DFT results

Calculations on Fe5Ge (#164) (-1% equibiaxial strain in (11-20)) with DFT (r2SCAN) yield a net magnetic moment μ of 2.0 μB per atom.
Calculations on PdU2C2 (#139) with hybrid DFT (HSE06) yield a net magnetic moment μ of 0.8 μB per atom.
Calculations on Cu5Pt4Co3 (#156) with AM05 yield a net magnetic moment μ of 0.5 μB per atom.
With DFT-PBEsol, we obtain for Pt2CoMo (#123) a net magnetic moment μ of 0.3 μB per atom.